Computed values

According to PET-MAD-S 1.6+D3(BJ) (machine-learned potential), YHBr₂ (P6₃/mmc) (-2.4% (0001) biaxial strain) has an E_strained − E_unstrained of 10.82 meV per atom and an average in-plane stress (tensile positive) of -3.393 GPa.
At the MACE-MPA-0 (machine-learned potential) level, NiAuAgIn (I-4m2) shows a V/N of 16.8 A^3/atom.
At the HSE06 level, pyrite-type magnesium peroxide (remark: without LO-TO splitting) shows an ω_max(Γ) of 982 1/cm.
According to PBEsol, Ge₃SnO₆ (R-3) has a θ_D from elastic constants of 504.9 K.
According to PBEsol, ZnAlSbTe (R3m) (remark: without LO-TO splitting) has an ω_max(Γ) of 318 1/cm.
At the rMS-RPBEl level, Nb3AuN (Pm-3m) shows a computed E_gap of 0.00 eV.
According to r²SCAN, BaSrHf₃Se₈ (Cm) has an E_f of -1.78 eV atom⁻¹.
According to HSE06, ScAg₃As₂O₈ (C2/m) (external pressure of 2 GPa) (remark: without LO-TO splitting) has an ω_max(Γ) of 886 1/cm.